DFT results

When rhombohedral CdHg3ZnTe5(11-20) surface [R3m] (thickness t = 4.5 Å) is calculated with HSE06, the theoretical E_g is 2.26 eV.

We ran r2SCAN+D3(BJ)-ATM on monoclinic In8Te2Se3S3 [Cm] and found that its ΔE_f is -0.62 eV per atom.

When orthorhombic Ta3Mo5 [Cmmm] is calculated with r²SCAN, the near-Fermi-level density of states (DOS, window half-width ≈ 0.4 eV) is 0.544 states/eV per atom.

We ran MACE-MPA-0 (machine-learned potential) on β-Sn3N4 [P6_3/m] and found that its ΔE_f is 0.24 eV per atom.

When a Ti(Nb) center in rhombohedral LiSc2NbO6 [R3] (substituted fraction x = 1/4) is calculated with HSE06, the theoretical largest energy gap near the Fermi level is 4.232 eV, the theoretical E_LUMO − E_HOMO is 0.953 eV and the total spin magnetic moment of the cell is 1 μ_B.

We ran PET-OMat-S (machine-learned potential) on monoclinic Ag5SnSe6 [C2/m] and found that its lowest zone-centre optic mode frequency (negative when imaginary) is 47.43 cm-1.

We ran r²SCAN on a Mn(Rh)⁰ center in tetragonal Mn2IrRhCo2Al2 [P-4m2] (calculated in a cell of 32 atoms) and found that its near-Fermi-level density of states (DOS, window half-width ≈ 0.4 eV) is 0.595 states/eV per atom, its spin polarization near E_F is 22.55 %, its total spin magnetic moment of the cell is 37.7 μ_B and its maximum site-projected spin moment is 3.440 μ_B.

When the (100) surface of NpNi2Ge2 [I4/mmm] (8.0 Å film) is calculated with PBEsol+SOC (remark: not the ground state), the theoretical E_g is 0.00 eV.